We ran r²SCAN on Ag1 Al4 Ga2 La1 (space group P4/mmm, tetragonal) and found that its electron phonon coupling lambda is 0.38, its three lowest branches share of lambda is 27 %, its superconducting temperature is 0.16 K, its superconducting temperature anisotropic is 0.18 K, its superconducting temperature by McMillan's formula is 0.19 K and its superconducting temperature by Allen and Dynes formula is 0.19 K.
We ran r²SCAN on Li8SnO6 (space group R-3) and found that its highest phonon frequency is 766 cm-1, its highest longitudinal phonon frequency at gamma is 766 cm-1, its mean phonon frequency is 413 cm-1, its Debye temperature of the mean phonon frequency is 793 K, its widest phonon gap is 20 cm-1 and its zero point energy is 76.9 meV/atom.